a-InGaZnO4 obtained at a quenching rate of 3 K ps⁻¹, In atom (bonded to 5 O; 3.39 Å from the defect) at an O vacancy holding one H (charge -1; as H on metal; the missing O was bonded to 3 Ga; nearest metals Ga at 1.9 Å, Ga at 2.4 Å, Ga at 2.5 Å, Ga at 2.7 Å and Zn at 3.4 Å)
functional: HSE06 on r2SCAN geometries
remark: such values missed their lab check, which had only other elements; a learned potential made the glass; it may ionize in a larger cell; metals trap two of the electrons, and in HSE06 such forms are almost never as stable as charge +1
¹¹⁵In NMR quadrupolar coupling parameter C_Q: -382 MHz